First-principles data

Compound; Symmetry; System; Method; Remark; Result
beta-Ga2O3; C2/m; Ca on Ga's site next to interstitial Ga, in its lowest form at each charge; hybrid DFT (HSE06); not checked against measurements; "relaxation volume at charge +2, Fermi level at the top of the valence band 19.0 Å³; defect relaxation volume in charge state +2 at E_F = E_CBM 33.9 Å³; dΔE_f/dε for (001) in-plane biaxial strain (positive in tension), q = +2, ε_F = 0 at the VBM -163 meV/%; slope of defect formation energy vs. tensile strain, uniaxial stress along [100], charge +2, Fermi level at the valence band edge -65 meV/%"
wurtzite ZnO; P63mc; Ag on Zn's site next to N on O's site, in its lowest form at each charge; hybrid DFT (HSE06); not checked against measurements; "relaxation volume at charge +2, Fermi level at the top of the valence band 25.1 Å³; defect relaxation volume in charge state +2 at E_F = E_CBM 30.3 Å³; dΔE_f/dε for (001) in-plane biaxial strain (positive in tension), q = +2, ε_F = 0 at the VBM -315 meV/%; strain sensitivity of the defect formation energy under [100] uniaxial tensile stress, signed minimum over orientations (q = +2, Fermi level at VBM) -94 meV/%; max. dE_f/dε over orientations (uniaxial stress ∥ [100], tensile ε > 0, q = +2, E_F = E_VBM) -78 meV/%"
VN; P-6m2; interstitial F, most stable site, F next to 3 V and 6 N; DFT (r2SCAN); rough, from a coarse k-mesh; trace of the relaxation volume tensor 10.2 Å³
RhSi; Pnma; P on Si's site near Si on Rh's site; DFT (r2SCAN); -; "Ω_rel (supercell size: 192 sites) 1.8 Å³; d_min(defect–Rh) 2.39 Å; Bader charge on the P point-defect atom -0.23 e"
m-ZrO2; -; germanium at the zirconium position neighboring calcium at the zirconium position, lowest-energy configuration for each charge state; DFT (r2SCAN); "the pair may not be bound; not checked against measurements"; "relaxation volume at charge -4, Fermi level at the top of the valence band 21.5 Å³; defect relaxation volume in charge state -4 at E_F = E_CBM 21.0 Å³; dΔE_f/dε for (001) in-plane biaxial strain (positive in tension), q = -4, ε_F = 0 at the VBM -388 meV/%; slope of defect formation energy vs. tensile strain, uniaxial stress along [100], charge -4, Fermi level at the valence band edge -256 meV/%"
cubic Y2O3; Ia-3; Hf on Y's site next to N on O's site, in its lowest form at each charge; DD-r2SCAN; not checked against measurements; "relaxation volume at charge +1, Fermi level at the top of the valence band -5.1 Å³; defect relaxation volume in charge state +1 at E_F = E_CBM -0.4 Å³"
alpha-quartz SiO2; -; zirconium at the silicon position neighboring nitrogen at the oxygen position, lowest-energy configuration for each charge state; hybrid DFT (HSE06); "depends on the cell's size; energies and stresses disagree on it; not checked against measurements"; "relaxation volume at charge +1, Fermi level at the top of the valence band 7.2 Å³; defect relaxation volume in charge state +1 at E_F = E_CBM 24.1 Å³"
4H-SiC; -; titanium at the silicon position neighboring a carbon antisite on the silicon site, lowest-energy configuration for each charge state; DD-r2SCAN; not checked against measurements; "relaxation volume at charge -1, Fermi level at the top of the valence band -2.8 Å³; defect relaxation volume in charge state -1 at E_F = E_CBM -3.2 Å³; dΔE_f/dε for (001) in-plane biaxial strain (positive in tension), q = -1, ε_F = 0 at the VBM 42 meV/%; strain sensitivity of the defect formation energy under [100] uniaxial tensile stress, signed minimum over orientations (q = -1, Fermi level at VBM) -29 meV/%; max. dE_f/dε over orientations (uniaxial stress ∥ [100], tensile ε > 0, q = -1, E_F = E_VBM) 41 meV/%"
BN; F-43m; interstitial aluminum atom, ground-state configuration along the migration path; hybrid DFT (HSE06); not checked against measurements; "relaxation volume at charge +3, Fermi level at the top of the valence band 15.9 Å³; defect relaxation volume in charge state +3 at E_F = E_CBM 17.5 Å³"
argutite (GeO2); -; antimony at the germanium position, lowest-energy configuration for each charge state; hybrid DFT (HSE06); not checked against measurements; "relaxation volume at charge +1, Fermi level at the top of the valence band 6.5 Å³; defect relaxation volume in charge state +1 at E_F = E_CBM 15.0 Å³; dΔE_f/dε for (001) in-plane biaxial strain (positive in tension), q = +1, ε_F = 0 at the VBM -100 meV/%; slope of defect formation energy vs. tensile strain, uniaxial stress along [100], charge +1, Fermi level at the valence band edge -28 meV/%"
C; Fd-3m; substitutional magnesium atom neighboring a substitutional magnesium atom, lowest-energy configuration for each charge state; DD-r2SCAN; -; "relaxation volume at charge -2, Fermi level at the top of the valence band 17.8 Å³; defect relaxation volume in charge state -2 at E_F = E_CBM 16.0 Å³; dΔE_f/dε for (001) in-plane biaxial strain (positive in tension), q = -2, ε_F = 0 at the VBM -929 meV/%; strain sensitivity of the defect formation energy under [110] uniaxial tensile stress, signed minimum over orientations (q = -2, Fermi level at VBM) -605 meV/%; max. dE_f/dε over orientations (uniaxial stress ∥ [110], tensile ε > 0, q = -2, E_F = E_VBM) -315 meV/%"
NbB2; P6/mmm; H trapped at a vacancy of B, hydrogen with 1 B in its first coordination shell; DFT (r2SCAN); "the real crystal is probably full of vacancies, unlike this ideal one; rough, from a coarse k-mesh"; trace of the relaxation volume tensor -0.6 Å³
zinc-blende CdTe; F-43m; tellurium monovacancy neighboring a cadmium monovacancy, lowest-energy configuration for each charge state; DD-r2SCAN; not checked against measurements; "relaxation volume at charge +2, Fermi level at the top of the valence band 25.6 Å³; defect relaxation volume in charge state +2 at E_F = E_CBM 52.5 Å³; minimum dE_f/dε over defect orientations for biaxial tensile strain in the (001) plane, q = +2, E_F at the VBM -72 meV/%; upper bound over defect orientations of the formation energy change per unit tensile biaxial strain in the (001) plane, charge +2, Fermi level at VBM 12 meV/%; strain sensitivity of the defect formation energy under [110] uniaxial tensile stress, signed minimum over orientations (q = +2, Fermi level at VBM) -44 meV/%; max. dE_f/dε over orientations (uniaxial stress ∥ [110], tensile ε > 0, q = +2, E_F = E_VBM) 21 meV/%"
CaF2; Fm-3m; oxygen at the fluorine position neighboring lanthanum at the calcium position, lowest-energy configuration for each charge state; DD-r2SCAN; not checked against measurements; "relaxation volume in charge state 0 11.0 Å³; formation energy sensitivity to equibiaxial tensile strain in the (001) plane for the defect with charge 0, ∂E_form/∂ε -93 meV/%; slope of defect formation energy vs. axial tensile strain, uniaxial stress in the [110] direction, q = 0 -26 meV/%"
wurtzite AlN; P63mc; silicon at the aluminum position neighboring hafnium at the aluminum position, lowest-energy configuration for each charge state; DFT (r2SCAN); not checked against measurements; "relaxation volume at charge -1, Fermi level at the top of the valence band 12.2 Å³; defect relaxation volume in charge state -1 at E_F = E_CBM 5.5 Å³; dΔE_f/dε for (001) in-plane biaxial strain (positive in tension), q = -1, ε_F = 0 at the VBM -289 meV/%; strain sensitivity of the defect formation energy under [100] uniaxial tensile stress, signed minimum over orientations (q = -1, Fermi level at VBM) -111 meV/%; max. dE_f/dε over orientations (uniaxial stress ∥ [100], tensile ε > 0, q = -1, E_F = E_VBM) -99 meV/%"
α-GaN; -; nitrogen self-interstitial neighboring silicon at the gallium position, lowest-energy configuration for each charge state; DFT (r2SCAN); "the pair may not be bound; not checked against measurements"; "relaxation volume at charge +2, Fermi level at the top of the valence band 9.4 Å³; defect relaxation volume in charge state +2 at E_F = E_CBM 20.8 Å³; dΔE_f/dε for (001) in-plane biaxial strain (positive in tension), q = +2, ε_F = 0 at the VBM -193 meV/%; strain sensitivity of the defect formation energy under [100] uniaxial tensile stress, signed minimum over orientations (q = +2, Fermi level at VBM) -80 meV/%; max. dE_f/dε over orientations (uniaxial stress ∥ [100], tensile ε > 0, q = +2, E_F = E_VBM) -34 meV/%"
NiAl; Pm-3m; rearranged defect that began as C on Al's site; DFT (r2SCAN); a host atom left its site as it relaxed; "Ω_rel (supercell size: 216 sites) 1.8 Å³; d_min(defect–Ni) 1.76 Å; displacement of the C defect atom from its original site 1.14 Å"
zinc-blende InP; -; yttrium at the indium position, lowest-energy configuration for each charge state; DD-r2SCAN; -; "relaxation volume in charge state 0 11.4 Å³; formation energy sensitivity to equibiaxial tensile strain in the (001) plane for the defect with charge 0, ∂E_form/∂ε -46 meV/%; slope of defect formation energy vs. axial tensile strain, uniaxial stress in the [110] direction, q = 0 -23 meV/%"
rutile SnO2; P42/mnm; niobium at the tin position, lowest-energy configuration for each charge state; DD-r2SCAN; not checked against measurements; "relaxation volume at charge +1, Fermi level at the top of the valence band -2.1 Å³; defect relaxation volume in charge state +1 at E_F = E_CBM 6.5 Å³; dΔE_f/dε for (001) in-plane biaxial strain (positive in tension), q = +1, ε_F = 0 at the VBM 31 meV/%; slope of defect formation energy vs. tensile strain, uniaxial stress along [100], charge +1, Fermi level at the valence band edge 6 meV/%"
zinc-blende AlAs; -; arsenic monovacancy neighboring tellurium at the arsenic position, lowest-energy configuration for each charge state; DD-r2SCAN; "the pair may not be bound; not checked against measurements"; "relaxation volume at charge +2, Fermi level at the top of the valence band 3.6 Å³; defect relaxation volume in charge state +2 at E_F = E_CBM -2.2 Å³; minimum dE_f/dε over defect orientations for biaxial tensile strain in the (001) plane, q = +2, E_F at the VBM -39 meV/%; upper bound over defect orientations of the formation energy change per unit tensile biaxial strain in the (001) plane, charge +2, Fermi level at VBM 23 meV/%; strain sensitivity of the defect formation energy under [110] uniaxial tensile stress, signed minimum over orientations (q = +2, Fermi level at VBM) -31 meV/%; max. dE_f/dε over orientations (uniaxial stress ∥ [110], tensile ε > 0, q = +2, E_F = E_VBM) 54 meV/%"
Ti2AlN; P63/mmc; O trapped at a vacancy of Ti, O next to 3 Al and 1 Ti; DFT (r2SCAN); rough, from a coarse k-mesh; trace of the relaxation volume tensor 3.3 Å³
sapphire (Al2O3); -; zinc at the aluminum position neighboring lanthanum at the aluminum position, lowest-energy configuration for each charge state; DFT (r2SCAN); not checked against measurements; relaxation volume in charge state 0 22.2 Å³
MgO; Fm-3m; sodium at the magnesium position neighboring boron at the magnesium position, lowest-energy configuration for each charge state; DD-r2SCAN; not checked against measurements; "relaxation volume in charge state 0 5.9 Å³; lower bound over defect orientations of the formation energy change per unit tensile biaxial strain in the (001) plane, defect charge 0 -99 meV/%; upper bound over defect orientations of the formation energy change per unit tensile biaxial strain in the (001) plane, defect charge 0 -79 meV/%; minimum ∂E_form/∂ε over orientations, uniaxial tension along [110] with lateral relaxation, charge state 0 -77 meV/%; strain sensitivity of the defect formation energy under [110] uniaxial tensile stress, signed maximum over orientations (q = 0) 3 meV/%"
Ru2Si; Pnma; off-center N on Si's site; DFT (r2SCAN); -; "Ω_rel (supercell size: 192 sites) -0.3 Å³; d_min(defect–Ru) 1.98 Å; distance of the N defect atom from the centre of its site 1.28 Å"